Simulation summary

DFT-r2SCAN gives TlKS [#156] a hole mass (harmonic mean over directions) of 1.141 m_e.
DFT-HSE06 predicts that SbInO<sub>3</sub> [#62] has a hole mass (harmonic mean over directions) of 2.230 m_e.
DFT-r2SCAN predicts that BaCsSbBr<sub>6</sub> [#149] (remark: doubtful) has a hole mass (harmonic mean over directions) of 3.366 m_e.
DFT-r2SCAN predicts that InGa2Al3P6 [P-4m2] has a hole mass (harmonic mean over directions) of 0.309 m_e.
DFT-r2SCAN predicts that VAlCs<sub>2</sub>Te<sub>4</sub> [#5] (remark: doubtful) has a hole mass (harmonic mean over directions) of 2.079 m_e.
DFT-PBEsol predicts that InGa4Sb2P3 [Cm] has a hole mass (harmonic mean over directions) of 0.083 m_e, a shear modulus (Hill average) of 38.31 GPa, a Young's modulus (Hill average) of 96.11 GPa, a highest zone-centre vibration of the computed cell of 354.5 cm⁻¹, an energy of mixing from InGa4Sb5 and InGa4P5 in the Imm2 structure of 39.84 meV/atom and a Poisson's ratio (Hill average) of 0.255.
MS0 gives SnGeSi2O8 [Immm] a hole mass (harmonic mean over directions) of 1.356 m_e.
PBEsol+D3(BJ) gives ordered Mg<sub>0.5</sub>Hg<sub>0.5</sub>Se<sub>0.25</sub>S<sub>0.75</sub> [#6] (remark: doubtful) a hole mass (harmonic mean over directions) of 0.610 m_e.